Calculated properties

According to DFT-r2SCAN, Nb$_{2}$GaC MAX phase (face: (0 0 1), rich: C) has a surface energy of the most stable (001) termination in the C-rich limit of 1.80 J/m^2 and a Φ of the (001) surface (lowest-energy termination, C-rich limit) of 4.39 eV.